Calculated properties

Formula, Symmetry, Case, Theory, Result
ilmenite-type LiNbO3, R-3, "(0001) surface, 9.5 Å film", MACE-MPA-0 (machine-learned potential), surface formation energy 0.4 J/m²
Ta2Ga3, P4/m, "Hg substituting for Ga (next to 4 Ga and 8 Ta), 1 in 18", LDA, electronic DOS in a window of about ±0.4 eV centered on the Fermi energy 0.443 states/eV per atom
HfZrC2, P4/mmm, "(110) surface, 6.9 Å film", LDA, surface formation energy 2.1 J/m²
(110) TiRu₂Cu surface, P4/mmm, 4.3 Å slab, r²SCAN, electronic DOS in a window of about ±0.2 eV centered on the Fermi energy 0.915 states/eV per atom